Compound  Symmetry  System  Theory  Remark  Result
monoclinic Co<sub>3</sub>NiGe<sub>2</sub>  Pm, No. 6  -  r²SCAN  -  magnetic moment 0.44 μB/atom
tetragonal Cd<sub>2</sub>ZnTe<sub>3</sub>  I-4m2, No. 119  (100)-oriented surface, thickness t = 9.1 Å  PBE+D3  -  ionization potential 5.25 eV
monoclinic PtPd<sub>3</sub>Ge<sub>2</sub>Si<sub>2</sub>  Pm, No. 6  -  PBEsol  -  density of states within about 0.4 eV of the Fermi level 0.266 states/eV per atom
LuScSi2O7  C2  Cl substituting for O (site 4 of 4), 1 in 21  r²SCAN  -  computed widest gap near the Fermi level 4.902 eV; computed gap between filled and empty levels 0.094 eV
TaMoS2Se2  P3m1  Bi substituting for Se (next to 3 Mo), 1 in 8  MACE-MPA-0 (machine-learned potential)  doubtful: it includes the strain energy of another functional's geometry  substitution energy 1.62 eV
rhombohedral In<sub>2</sub>PAs  R3m, No. 160  (11-20)-oriented surface, thickness t = 4.2 Å  PBE+D3(BJ)  -  electron affinity 3.42 eV
orthorhombic WMo  Cmmm, No. 65  (010)-oriented surface, thickness t = 8.9 Å  revPBE  -  work function 4.76 eV
WMo3SeTe7  P3m1  neutral Te vacancy (site 1 of 7), 36-atom cell  optB86b-vdW  -  net spin moment of the cell 1.951 μB; largest spin moment on one atom 0.621 μB
monoclinic Al<sub>3</sub>NPSb  Cm, No. 8  (010)-oriented surface, thickness t = 7.3 Å  PBEsol  -  computed band gap 0.99 eV
rhombohedral MnSe  R-3m, No. 166  neutral Mn vacancy, 28 atoms per supercell  LDA  doubtful: the moment doesn't fit the electron count, so bands are partly filled on this k-mesh  net spin moment of the cell 4.118 μB; largest spin moment on one atom 4.395 μB
orthorhombic PdSeS  Pca2<sub>1</sub>, No. 29  (100)-oriented surface, thickness t = 8.5 Å  PBEsol  -  surface energy 0.69 J/m2
cubic BN  F-43m, No. 216  Si incorporated on the N sublattice, sublattice concentration 1/27  PBEsol  -  substitution energy 11.63 eV
rhombohedral In<sub>8</sub>PN<sub>3</sub>As<sub>4</sub>  R3m, No. 160  -  PET-OMAD-S (machine-learned potential)  -  formation energy 0.06 eV/atom
Ga5P4As  R3m  -  PBE  -  hole mass (harmonic mean over directions) 0.184 m_e
monoclinic Sc<sub>3</sub>In<sub>2</sub>N<sub>5</sub>  C2/m, No. 12  -  PBE  -  lattice constant a 10.71 Å; lattice constant b 3.266 Å; lattice constant c 7.970 Å; β of the conventional cell 119.4 °
rhombohedral BaTiO3  R3m  Rb substituting for Ba, under -1.6% of biaxial strain in the (0001) plane, 1 in 7  PBE  -  substitution energy 4.52 eV
rhombohedral GeBi<sub>2</sub>Te<sub>4</sub>  R-3m, No. 166  2D form, 2L  LDA  -  electron affinity 4.53 eV
rhombohedral PtCuAl<sub>4</sub>  R-3m, No. 166  (11-20)-oriented surface, thickness t = 8.2 Å  r²SCAN  -  work function 4.52 eV
orthorhombic Ti<sub>2</sub>AlAs  Imm2, No. 44  -  MACE-MPA-0 (machine-learned potential)  -  bulk modulus 137 GPa
D0a MoNi<sub>3</sub>  -  -  PW91  -  density of states within about 0.2 eV of the Fermi level 0.830 states/eV per atom
WMo3Se6Te2  Pm  -  optB88-vdW  -  electron effective mass 0.78 m_e
tetragonal Ti<sub>2</sub>PdZn  P4/mmm, No. 123  (110)-oriented surface, thickness t = 4.5 Å  rev-vdW-DF2  -  work function 4.70 eV
rhombohedral ZnSiN<sub>2</sub>  R3m, No. 160  -  PET-MAD-S 1.6 (machine-learned potential)  without LO-TO splitting  highest zone-center phonon 1014 cm-1
trigonal Cs<sub>2</sub>ZnCdCl<sub>3</sub>Br<sub>3</sub>  P3m1, No. 156  -  PET-OMAD-S (machine-learned potential)  -  formation energy -1.46 eV/atom